Calculated properties

Task: estimate the r2SCAN result for an O atom (bonded to 3 In and 1 Zn; 2.34 Å from the defect) at an O vacancy holding two H (charge +2; as one H on metal and a hydroxyl; the missing O was bonded to 3 In; nearest metals In at 2.0 Å, In at 2.1 Å, In at 2.3 Å, Zn at 3.4 Å and In at 3.6 Å) in amorphous In-Zn oxide (In:Zn = 5:1) (remark: such values missed their lab check; a learned potential made the glass; the sign means little, as η is near 1).
Answer: quadrupole coupling C_Q of ¹⁷O -1.06 MHz and field-gradient asymmetry η 0.94